Computed values

[HSE06] wurtzite gallium(III) nitride in #186, Co at an interstitial site (Co_i), in its lowest form at each charge (remark: not checked against measurements): change in defect formation energy at -1.5% volumetric strain under hydrostatic deformation, charge state +2, Fermi level at the VBM = 212 meV, change in defect formation energy at +1.5% volumetric strain under hydrostatic deformation, charge state +2, Fermi level at the VBM = -205 meV, formation enthalpy change of the defect in charge state +2 with -2% equibiaxial strain in the (001) plane, Fermi energy at the valence-band edge = 635 meV, formation enthalpy change of the defect in charge state +2 with +2% equibiaxial strain in the (001) plane, Fermi energy at the valence-band edge = -310 meV, formation energy relative to the unstrained crystal at -1% strain under [100] uniaxial stress, charge +2, Fermi energy at the valence band edge = 177 meV, formation energy relative to the unstrained crystal at +1% strain under [100] uniaxial stress, charge +2, Fermi energy at the valence band edge = -31 meV
[r2SCAN on r2SCAN+rVV10 geometries] W(110) (clean surface), surface W atom (bonded to 10 W, and to Si and C of the adsorbate; 0.1 Å above the adsorbate-free surface's top heavy atom) beside the adsorbed product of the step SiMe3* → SiMe2* + Me* (earlier: SiMe3(NMe2) dissociates at its bond to NMe2), coverage 0.88 per nm² (remark: the product may have lower forms): ground-state q_Bader(W) = 0.11 e, final-state Bader charge of W, including the core-hole charge = -0.48 e